Computed values

Co-Rh compound Co5Rh (C2/m, monoclinic) by r2SCAN+SOC -> orbital magnetic moment of rhodium with spins along [1 0 0.93] 0.065 μ_B, orbital magnetic moment of rhodium with spins along [−0.21 0 1] 0.063 μ_B
Nb-Ru-Rh-Ir compound NbRuRhIr (Pmmm, orthorhombic) by r2SCAN -> abs(CQ) for Ir 73.7 MHz, highest-frequency Ir NQR line 37.1 MHz
AlTaO4 (I41md), Ta vacancy, in the growth that favours it most by r2SCAN with HSE06 band edges -> formation energy (charge +3, Fermi level at VBM) 6.88 eV
AuSbSe (Pca21), 197Au Mössbauer spectrum by r2SCAN+rVV10 -> quadrupole splitting (QS) at the Au site 2.64 mm/s, Au-site Vzz 24.6 ×10²¹ V/m², gold electric field gradient (EFG) asymmetry parameter 0.26